Task: estimate the HSE06 result for KCaSiH3Br2 [Pna21].
Answer: mean atomic volume 23.8 Å³/atom

Q: What does anisotropic Eliashberg theory in PBEsol give for TiMoC$_2$ [#141]?
A: The superconducting transition temperature from anisotropic Eliashberg theory is 19.9 K.

Q: What does first-order quasi-harmonic phonons in HSE06 (with r2SCAN's k-mesh correction) give for GaSiPN$_4$ [#148]?
A: The α$_a$(300 K) from HSE06 is 1.2 10⁻⁶/K, the coefficient of linear thermal expansion α$_b$ along b at 300 K calculated with the HSE06 hybrid functional is 1.2 10⁻⁶/K, the axial TEC (1/c)(dc/dT) at 300 K from HSE06 is 2.0 10⁻⁶/K, the absolute ratio of negative- to positive-Grüneisen mode contributions to thermal expansion at 300 K (HSE06) is 9 %, the highest directional linear thermal expansivity at T = 300 K calculated with HSE06 is 2.0 10⁻⁶/K and the HSE06 minimum directional coefficient of thermal expansion α$_{min}$ at 300 K is 1.2 10⁻⁶/K.

Q: What does r2SCAN give for the (10-12) surface of RbBiMo2O8 [P-3m1]?
A: The E$_{surf}$ is 0.17 J/m^2.

Task: estimate the r2SCAN, from the optical spectrum result for NaCuSi [#62].
Answer: Drude plasma frequency 3.68 eV

Q: What does r2SCAN give for the (001) surface plane of Ba$_5$YO$_6$ [#12]?
A: The work function Φ is 2.69 eV.

Q: What does HSE06 give for HfP$_2$O$_7$ [#14]?
A: The computed band-gap energy is 7.31 eV.

Q: What does r2SCAN, from the Fermi surface give for Mo$_2$I [#164]?
A: The directionally averaged Drude plasma energy is 6.67 eV.

Q: What does r2SCAN+U give for Ca2MgMoO6 [P21/c]?
A: The compression modulus is 149 GPa.

Q: What does r2SCAN give for RbBa$_2$GeO$_4$F [#140] (remark: without LO-TO splitting)?
A: The top zone-centre optical mode is 725 cm-1.

Task: estimate the r2SCANh result for NaTiOF$_3$ [#36].
Answer: total magnetic moment per atom 0.00 μ_B/atom

Experiment gives SiO2 (Cc) a size of the birefringence of 0.004 (tridymite (monoclinic), at 589 nm) and a refractive index of 1.47 (tridymite, at 589 nm, average over directions).
Q: What does r2SCAN, of the electrons alone, at long wavelengths give for SiO$_2$ [#9]?
A: The birefringence Δn is 0.003 and the RI is 1.464.